Simulation summary

Q: What does r²SCAN give for Ir at the Ti position (Ir(Ti)) in TiN [Fm3̄m] (chemical potentials bounded by the elemental phases or spontaneous vacancy formation, competing compounds not considered) (remark: not checked against measurements)?
A: The solution energy of Ir under Ti-rich conditions, relative to bulk Ir is 5.79 eV and the solution energy of Ir under N-rich conditions, relative to bulk Ir is 3.58 eV.

Task: estimate the DD-r²SCAN result for Ge on Si's site next to a vacancy of O in alpha-quartz SiO2 [P3221] (net spin 0 μB at charge +2 and 1 μB at charge +1) (remark: one charge is never the lowest (negative U); an unsure charge correction; the carrier changes its orbital on the way; one vibration describes it poorly; such barriers missed their lab check, and real ones can be far lower).
Answer: ΔE_b for e⁻ capture (Marcus), initial charge state +2 1.31 eV, classical barrier for hole capture at charge state +1 (configuration-coordinate diagram) 0.51 eV and Marcus activation energy for hole capture by the defect in charge state +1 0.09 eV

Task: estimate the r²SCAN result for a Si–H defect pair (Si(Al)–Hᵢ) in alpha-Al₂O₃ (spin state with total moment 0 μB for defect charge +2 and 1 μB for defect charge +1) (remark: it has rearranged away from the named sites; one charge is never the lowest (negative U); the pair isn't bound at some charges; such values missed their lab check).
Answer: Franck–Condon relaxation energy in charge state +2 after a vertical transition from charge state +1 4.00 eV

Q: What does r²SCAN give for cleavage along the (0001) plane of Mg [P6₃/mmc] (split where the atomic layer spacing is 2.57 Å)?
A: The energy per unit area to pull the two half-crystals rigidly apart by 0.15 Å is 0.030 J/m2, the energy per unit area to pull the two half-crystals rigidly apart by 0.3 Å is 0.104 J/m2, the energy per unit area to pull the two half-crystals rigidly apart by 0.45 Å is 0.205 J/m2, the energy per unit area to pull the two half-crystals rigidly apart by 0.6 Å is 0.318 J/m2, the energy per unit area to pull the two half-crystals rigidly apart by 0.64 Å is 0.349 J/m2 and the energy per unit area to pull the two half-crystals rigidly apart by 0.8 Å is 0.472 J/m2.

Task: estimate the r²SCAN result for Re diffusing through the bulk of bcc Mo (remark: this method missed its lab check).
Answer: energy of substitutional Re relative to the lowest-energy Re configuration there 0.00 eV and energy of the Re_Mo–V_Mo pair relative to the most stable Re state there 2.89 eV

Q: What does harmonic transition-state theory on r²SCAN+rVV10//rev-vdW-DF2 give for the elementary step CHCHCHCHCCH* + * → CHCCHCHCCH* + H* on W(110) (remark: the same calculation in rev-vdW-DF2 missed its lab check on barriers)?
A: The 200 °C forward rate constant, log10(k/s⁻¹) is 8.9, the 300 °C forward rate constant, log10(k/s⁻¹) is 9.7, the 400 °C forward rate constant, log10(k/s⁻¹) is 10.2 and the log10 k_b (s⁻¹ per site, unit coverages) at 300 °C is -2.0.

Task: estimate the r²SCAN+rVV10//rev-vdW-DF2 result for Ti(N(CH₃)₂)2Cl₂* → Ti(N(CH₃)₂)Cl₂* + N(CH₃)₂* over Si/Ti-terminated Ti₅Si₃(0001) (remark: the same calculation in rev-vdW-DF2 missed its lab check; run without spin, with rev-vdW-DF2's change with spin added; the program warned about an electronic state; the barrier may be far too high, as the path may not begin at the reactant's lowest pose; it probably has a faster way to split).
Answer: forward barrier E_a,fwd, referenced to the adsorbed reactant 0.67 eV and transition-state energy referenced to the vapor-phase reactant -3.01 eV

Task: estimate the r²SCAN+rVV10 result for a surface Si atom (bonded to 2 Si and Ge, and to F of the adsorbate; 2.9 Å below the adsorbate-free surface's top heavy atom) beside reacted ClF3 (split into Cl (on Si) and 3 × F (on Si)) on Si0.5Ge0.5(100), with OH on each dimer's Si and H on its Ge, on alternate sides of the row (coverage 0.82 per nm²) (remark: one random arrangement of the alloy; other products may be lower).
Answer: smallest bond length d(Si–Si) 2.34 angstrom, maximum bond distance r_max(Si–Si) 2.40 angstrom, internuclear distance of the silicon-germanium bond 2.38 angstrom and bond length between surface Si and adsorbate F 1.62 angstrom

Q: What does r²SCAN+rVV10 give for an m-HfO₂ (001) slab in vacuum (P21/c, 2 cation layers) (exchange of one O for 2 F on both faces, 2 per face per 26 Å² cell) (remark: not checked against measurements; the bare film is only metastable)?
A: The ΔE_rxn per O exchanged for 2 F (clean-slab reference, HF consumed, H₂O formed, negative if favored) is -2.653 eV and the shift in bulk-based ionization potential from the bare-slab value (averaged over both surfaces) is 2.23 eV.

Task: estimate the r²SCAN+rVV10 result for the etch step (*Ge)GeH(OH)2 + HCl(g) → *GeH + GeHCl(OH)2(g) (HCl breaking the last Ge-Ge back bond) on Ge(111) with a single hydrogen atom chemisorbed on each first-layer germanium atom (simulation cell of 1.25 nm²) (remark: this method missed its lab check on barriers).
Answer: barrier height ΔE‡ above the adsorbed pre-reaction complex 1.44 eV, TS energy relative to isolated reactants 1.03 eV and E(TS) − E(adsorbed products) 1.42 eV

Task: estimate the r²SCAN+rVV10 on rescaled r²SCAN geometries result for interstitial C (Cᵢ) diffusion in Ag [Fm3̄m] (remark: the same calculation in r2SCAN missed its lab check on diffusivities).
Answer: migration barrier for 3D diffusion without ZPE correction 0.88 eV and E_m for 3D diffusion (incl. r2SCAN ZPE) 0.86 eV

Task: estimate the r²SCAN+rVV10 result for the band of the N-H stretch of weakly hydrogen-bonded NH2 bonded to Si (one mode per cell) at the reacting site before the step N-HfCl2(NH2)* + NH3 → N-HfCl(NH2)2* + HCl (earlier: HfCl4 binds at N-H and loses Cl as HCl, then NH3 replaces the grafted group's Cl with NH2, releasing HCl) on β-Si₃N₄(0001) surface terminated with 6.0 NH₂ and 6.0 NH per nm² (in-plane cell area of 1.5 nm²) (remark: such values missed their lab check in r2SCAN+rVV10; rough for a hydrogen-bonded group).
Answer: anharmonic wavenumber estimated from a Morse potential 3179 1/cm

Q: What does harmonic transition-state theory on rev-vdW-DF2 give for the reaction Cu(dmap)2* → Cu(CH3N(CH2)CH2CH(CH3)O)(dmap)* + H* on Al/Cu-terminated θ-CuAl2(101) (dmap: 1-dimethylamino-2-propoxide) (remark: this method missed its lab check on barriers; a bond is so stretched that an adsorbate may be little more than its pieces; it probably has a faster way to split)?
A: The 200 °C forward rate constant, log10(k/s⁻¹) is -7.7, the 300 °C forward rate constant, log10(k/s⁻¹) is -4.2 and the 400 °C forward rate constant, log10(k/s⁻¹) is -1.8.

Q: What does LC-ωPBE-D3(BJ)/SMD//B3LYP-D4 give for the aqueous cleavage of the Si-O bond of Si(OSiH3)F2-OSiH3 (a cluster model of SiO2) by H2F3⁻ (3 further explicit waters, etchant at 1 mol/L, associative path) (remark: this method missed its lab check)?
A: The G(INT3, adduct) − G(separated reactants) at 25 °C is 6.3 kJ/mol.

Q: What does r²SCAN+rVV10 give for an isolated slab of 6 cation layers cleaved from bulk rutile GeO₂ (P42/mnm) along the (110) plane (p(2×1), clean surfaces, 2 substitutional Sc at Ge sites with 1 O vacancy per 36 Å² cell, dopants in the middle of the film) (remark: not checked against measurements)?
A: The solution energy (taking up bixbyite Sc2O3 and giving off rutile GeO2) is 1.617 eV per Sc and the magnitude of the doping-induced change in the vacuum-level step is 0.71 eV.

Task: estimate the r²SCAN+rVV10 on rescaled r²SCAN geometries result for N trapped at a vacancy of Co in CoSi [P213] (remark: not checked against measurements).
Answer: base-10 logarithm of the number of vacancies per host atom needed to bind half of the nitrogen atoms at 100 °C -11.2, base-10 logarithm of the number of vacancies per host atom needed to bind half of the nitrogen atoms at 400 °C -6.4 and base-10 logarithm of the number of vacancies per host atom needed to bind half of the nitrogen atoms at 800 °C -4.2

Task: estimate the r²SCAN with HSE06 band edges result for K on Hf's site in HfSiO4 [I41/amd] (with the pure elements as reservoirs) (remark: not checked against measurements).
Answer: ΔH_f (E_F = E_VBM + E_g/2) 9.13 eV and favored charge state for the Fermi level at the gap center -3 e

Q: What does r²SCAN give for Zn diffusing along the Σ7 (321) grain boundary with symmetric tilt about [1̄11] in face-centred cubic Rh (remark: this method missed its lab check)?
A: The energy of substitutional Zn relative to the lowest-energy Zn configuration there is 0.00 eV, the energy of the Zn_Rh–V_Rh pair relative to the most stable Zn state there is 0.88 eV and the energy penalty for Zn as an interstitial or interstitialcy relative to its most stable state there is 1.06 eV.

Q: What does DLPNO-CCSD(T)/CBS//B3LYP-D4 plus ωB97M-V/SMD solvation give for aqueous-phase oxidation of SiH₃-H at the Si-H bond by the ClO⁻ anion (with 3 extra water molecules treated explicitly, 1 mol L⁻¹ etchant, oxidation via a multistep mechanism) (remark: this method missed its lab check; only the oxidant's O transfer was searched, and its Cl transfer may be much faster)?
A: The ΔG‡(25 °C, largest rise from reactants or any earlier minimum) is 89.4 kJ/mol and the log10 of the Eyring rate constant per bond (s⁻¹) at 25 °C and 1 M etchant is -2.9.

Task: estimate the rev-vdW-DF2 result for the reaction 3/2 [RhCl(CO)2]2(g) + 11/6 Si3H8(g) → Rh3Si4(s) + 3/2 SiCl2(g) + 6 CO(g) + 22/3 H2(g) (remark: this method missed its lab check, putting depositions too far uphill).
Answer: ΔE_elec of reaction -1.25 eV

Q: What does PBEsol give for Zn/O co-substituted wurtzite Al₀.₆₇Sc₀.₃₃N (2.08% of cation sites Zn, 2.08% of anion sites O) (unstressed, one Al₃₁Sc₁₆ZnN₄₇O SQS, uniform polarity inversion across the flat-layer hexagonal state)?
A: The spontaneous polarisation along c, taken as half the switched charge is 105.7 μC/cm².

Task: estimate the HSE06 ΔSCF on r²SCAN geometries result for a Ga atom (with a share of the trapped electrons; neighbours O at 1.88, 1.92 and 1.93 Å; nearest metal Ga at 2.78 Å; 1.42 Å from the defect) at an O vacancy (charge 0; the missing O was bonded to 3 Ga; nearest metals Ga at 1.4 Å, Ga at 1.7 Å, Ga at 2.5 Å, Ga at 3.3 Å and Ga at 3.4 Å) in non-crystalline Ga₂O₃ (remark: not checked against measurements; a learned potential made the glass).
Answer: core-electron binding energy shift ΔCEBE of Ga 2p from the Ga mean in the defect-free film -0.37 eV

Task: estimate the harmonic transition-state theory on optB88-vdW//rev-vdW-DF2 result for the reaction Ru(chd)(CO)3* → Ru(CO)3* + chd* on Ru(0001) precovered with 3.8 CO per nm² (1.59 nm² cell, chd: 1,3-cyclohexadiene) (remark: the same calculation in rev-vdW-DF2 missed its lab check on clean surfaces' barriers; only an estimate, as no saddle converged; may be too fast, as any rise to the separated fragments isn't counted).
Answer: 200 °C forward rate constant, log10(k/s⁻¹) -3.2, 300 °C forward rate constant, log10(k/s⁻¹) -0.3, 400 °C forward rate constant, log10(k/s⁻¹) 1.8 and log10 of the reactive sticking probability at 300 °C, assuming no blocking by the layer 0.0

Q: What does DD-PBE0 on HSE06 geometries give for Tc at the Si position (Tc(Si)) in 4H-SiC [P6₃mc] (4H polytype, charge +1, spin 1, on the quasi-cubic site of Si, about C3v symmetry, nucleus: C with 4 Si at 1.87 to 1.89 Å, 4.38 Å from the atom with the most spin, mean of 6 alike)?
A: The A_iso(¹³C) is 1.04 MHz, the ¹³C anisotropic hyperfine parameter b (A∥ = a + 2b) is 0.38 MHz and the net spin within the atom's Voronoi cell is 0.004 electrons.

Task: estimate the r²SCAN+rVV10 result for a Zr atom (in C7H12NOZr; bonded to O, N and 5 C, and to O of the surface) of the adsorbed product of the step O-Zr(C5H5)(NMe2)2* + H2O → O-Zr(C5H5)(NMe2)(OH)* + HNMe2 (earlier: ZrCp(NMe2)3 binds at O-H and loses NMe2 as HNMe2) on a-Ta₂O₅ (4.7 OH/nm²) (coverage 0.79 × 10¹⁴ cm⁻²) (remark: one small patch, and a learned potential made the glass; the surface is metastable, as it has a lower form; the product may have lower forms).
Answer: internuclear distance of the zirconium-oxygen bond 2.02 angstrom, internuclear distance of the zirconium-nitrogen bond 2.03 angstrom, d_min(Zr–C) 2.51 angstrom, largest bonded Zr–C distance 2.54 angstrom, length of the Zr-O bond to the substrate 1.97 angstrom and height h above the top non-H atom of the adsorbate-free slab 0.9 angstrom

Task: estimate the HSE06 on r²SCAN geometries result for an O atom (bonded to 2 Ga and 1 Zn; 3.21 Å from the defect) (the lower in coupling of 2 such) at an O vacancy holding one H (charge -1; as H on metal; the missing O was bonded to 3 Ga; nearest metals Ga at 1.6 Å, Ga at 1.7 Å, Ga at 2.1 Å, Ga at 3.2 Å and Ga at 3.6 Å) in amorphous Ga-Zn mixed oxide with a molar Ga-to-Zn ratio of 5:1 (remark: such values missed their lab check; a learned potential made the glass; metals trap two of the electrons).
Answer: ¹⁷O QCC (C_Q) 5.48 MHz

Q: What does LC-ωPBE-D3(BJ)/SMD//B3LYP-D4 give for the aqueous cleavage of the Si-H bond of Si(OSiH3)(SiH3)2-H (a cluster model of silicon's native oxide) by acid hydrolysis with H3O⁺ (adduct-free direct pathway, 1 M etchant, 3 added explicit waters) (remark: this method missed its lab check; a structure keeps a stray imaginary mode; probably too high, as the hydronium must stay beside the bond)?
A: The ΔG‡(25 °C, largest rise from reactants or any earlier minimum) is 128.7 kJ/mol and the log10 of the Eyring rate constant per bond (s⁻¹) at 25 °C and 1 M etchant is -9.8.

Q: What does PBE0-D3(BJ)/SMD//B3LYP-D4 give for the reaction of HCl with the germanium silicate model compound GeF₃-OSi(OH)₃ to break the Ge–O bond under aqueous conditions (explicit solvation by 3 extra waters, 1 molar etchant in preassociated form, associative channel, distinct from the lowest channel identified) (remark: this method missed its lab check; rough, as a constrained structure stands in for a saddle)?
A: The ΔG‡(25 °C, largest rise from reactants or any earlier minimum) is 26.7 kJ/mol.

Q: What does r²SCAN give for t-ZrO₂ (space group P42/nmc) with 1.56% of the anion sites occupied by S (Zr₃₂O₆₃S cell at its equilibrium lattice parameters) (remark: not checked against measurements; the tetragonal cell is distorted, and is tetragonal only on average)?
A: The average high-frequency dielectric constant ε_∞ is 5.10.

Task: estimate the PBEsol on r²SCAN geometries result for amorphous Hf₄₁Si₁₁N₄₈ with one added Bi atom (largest-void insertion with ionic relaxation, mean of the per-site values) (remark: not checked against measurements; a learned potential made the glass).
Answer: solution energy relative to bulk Bi 1.60 eV

Task: estimate the rev-vdW-DF2 result for cleavage of TaI₅* into TaI₄* + I* on a TaSi₂(101̄2) slab terminated by Si and pre-covered by 6.5 CH₃ per nm² (in-plane cell area 1.53 nm²) (remark: this method missed its lab check on clean surfaces' barriers; the surface itself rearranges; an adsorbed state may be short-lived).
Answer: forward barrier E_a,fwd, referenced to the adsorbed reactant 0.28 eV

Q: What does ωB97M-V//r²SCAN+rVV10 give for the reaction H2(g) + CH3* → H* + CH4(g) (exchange with a surface group; the molecule's H atom bonds to the surface group's C atom, and the rest of the molecule stays on the surface) at a surface In atom on otherwise clean InAs(110) (a neighbouring As bears H, 1.57 nm² cell) (remark: not checked against measurements)?
A: The ΔE‡ (from the adsorbed state) is 1.61 eV, the E_TS relative to separated reactants is 1.48 eV, the reverse activation barrier measured from the adsorbed final state is 1.84 eV and the energetic span δE, max(E_j − E_i) with state j after state i, desorption included is 1.61 eV.